Computed values

Q: What does r2SCAN give for Cu₂MgCr₄S₈ (R3̄m) (600 K)?
A: The wavenumber below which vibrational modes carry 50% of the heat current is 54 cm⁻¹ and the wavenumber below which vibrational modes carry 90% of the heat current is 200 cm⁻¹.

Q: What does r2SCAN give for Pr₃WO₆Cl₃ (P6₃/m) (600 K)?
A: The wavenumber below which vibrational modes carry 50% of the heat current is 52 cm⁻¹ and the wavenumber below which vibrational modes carry 90% of the heat current is 278 cm⁻¹.

Task: estimate the r2SCAN result for LuTiO₃Cl (C2/m) (600 K).
Answer: wavenumber below which vibrational modes carry 50% of the heat current 58 cm⁻¹ and wavenumber below which vibrational modes carry 90% of the heat current 410 cm⁻¹

Q: What does r2SCAN give for Mg2ZnSe2S (Cmc21) (at 300 K)?
A: The wavenumber below which vibrational modes carry 50% of the heat current is 43 cm⁻¹ and the wavenumber below which vibrational modes carry 90% of the heat current is 94 cm⁻¹.

Q: What does r2SCAN+U give for MgMnF6 (R-3) (at 600 K)?
A: The wavenumber below which vibrational modes carry 50% of the heat current is 75 cm⁻¹ and the wavenumber below which vibrational modes carry 90% of the heat current is 328 cm⁻¹.

Q: What does r2SCAN+U give for AlVO₃ (P2₁/m) (600 K)?
A: The wavenumber below which vibrational modes carry 50% of the heat current is 104 cm⁻¹ and the wavenumber below which vibrational modes carry 90% of the heat current is 314 cm⁻¹.

Q: What does r2SCAN+U give for MnAuO₃ (P2₁/m) (300 K)?
A: The wavenumber below which vibrational modes carry 50% of the heat current is 63 cm⁻¹ and the wavenumber below which vibrational modes carry 90% of the heat current is 194 cm⁻¹.

Q: What does r2SCAN give for SrSnTeO₆ (P312) (300 K)?
A: The wavenumber below which vibrational modes carry 50% of the heat current is 70 cm⁻¹ and the wavenumber below which vibrational modes carry 90% of the heat current is 167 cm⁻¹.